First-principles data

TiMoCN (P4/mmm) | DFT-PBEsol | N(E) within ~0.2 eV of EF: 0.505 states/eV per atom | average band velocity magnitude at EF: 6.174 10⁵ m/s | isotropic shear modulus μ (Hill approximation): 158.2 GPa | E_Hill: 408.0 GPa | C11: 478.1 GPa | C12: 348.8 GPa
K2PdS2 (Cmc21, No. 36) | DFT-r2SCAN | E_f: -1.1 eV atom⁻¹
NbW2S5Te (Cm), -0.5% biaxial strain in the (010) plane | r²SCAN+D3(BJ) | distance from W to its farthest first-shell neighbor: 2.714 Å | lattice strain Δd/d0 of the (010) planes: 0.143 %
B19 VPt (Pmma), +3.6% uniaxial strain along [100] | r²SCAN+rVV10 | average band velocity magnitude at EF: 3.125 10⁵ m/s
Cd3SSe2 (P3m1, No. 156), +3.6% [0001] uniaxial strain | DFT-r2SCAN | average lateral strain: -1.121 %
Co2AgCu (R-3m), spins up-down-up-down | MS-B86bl | N(E) within ~0.4 eV of EF: 0.761 states/eV per atom | largest local spin magnetic moment μ_spin: 1.648 Bohr magnetons | relative energy vs. the run started with all spins parallel: 157.5 meV per Co atom
Sr2MnBr6 (R-3) | PBEsol+DMFT | largest long-lived d-shell local moment in the paramagnetic state: 4.873 Bohr magnetons | instantaneous d-shell moment (maximum over sites): 4.885 Bohr magnetons
TiCo7 (P-6m2, No. 187) | PBEsol+DMFT | largest long-lived d-shell local moment in the paramagnetic state: 0.499 Bohr magnetons | instantaneous d-shell moment (maximum over sites): 1.618 Bohr magnetons | effective mass enhancement: 1.731
Ti2RhNiAg2Al2 (Fmm2, No. 42) | DFT-HSE06 (remark: doubtful: it includes the strain energy of another functional's geometry) | E − E(P-4m2 ordering): 49.01 meV atom⁻¹
NpPd2Si2 (I4/mmm, No. 139), biaxial ε∥ = +1.2%, (110) plane | DFT-HSE06 (remark: not the ground state) | N(E) within ~0.2 eV of EF: 0.479 states/eV per atom | spin polarization ratio near the Fermi energy: -7.69 % | E_strain: 3.306 meV atom⁻¹ | mean in-plane stress σ∥ (positive = tensile): 2.121 GPa
RuIrO4 (Cmmm, No. 65), +1% [010] uniaxial strain | DFT-r2SCAN | N(E) within ~0.2 eV of EF: 0.441 states/eV per atom | E_strain: 1.294 meV atom⁻¹ | axial stress under uniaxial loading (tensile positive): 4.322 GPa
WPo3Se8 (R-3m, No. 166) | rMS-RPBEl | calculated band gap: 0.0 eV
SrPd5Ge2 (Immm, No. 71), under 9 GPa | DFT-PBEsol | average volume per atom: 16 Å³ per atom
Cr2TaHfC4 (P2/m, No. 10) | DFT-PBEsol (remark: not the ground state) | E_f: -0.3 eV atom⁻¹
Zn2SnTe4 (I-42m, No. 121) | PET-OMAD-S (machine-learned potential) | C11: -110.5 GPa | C12: -137.4 GPa | C13: 74.62 GPa | C33: 49.89 GPa | C44: 24.94 GPa
KNaSr2Cl6 (R3), +2.25% uniaxial strain along [11-20] | DFT-HSE06 | average lateral strain: -0.820 %
Fe2GaAsO6 (R3, No. 146) | PBE+U | average volume per atom: 11 Å³ per atom
NbV5C2As2 (Amm2, No. 38) | DFT-r2SCAN | E_f: -0.6 eV atom⁻¹
MgTi3C (Pm-3m, No. 221) | WC | E_f: -0.4 eV atom⁻¹
Pd2CuSn (P4/mmm, No. 123) | DFT-HSE06 | average volume per atom: 15 Å³ per atom
UReB3 (P63/mmc), +3.6% biaxial strain in the (0001) plane, other dimensions held | SevenNet-l3i5 (machine-learned potential) (remark: without LO-TO splitting) | top zone-centre optical mode: 722 cm-1
MnFe5CoGe (P2/m, No. 10), biaxial ε∥ = +2%, (100) plane | DFT-r2SCAN | spin polarization ratio near the Fermi energy: -32.22 % | largest local spin magnetic moment μ_spin: 2.979 Bohr magnetons | E_strain: 10.33 meV atom⁻¹ | mean in-plane stress σ∥ (positive = tensile): 6.739 GPa
gamma-MnS, under 1.5 GPa | mBEEF (remark: not the ground state) | net spin moment: 2.5 μB per atom
ErPdSb (F-43m) | MS-B86bl | average volume per atom: 23 Å³ per atom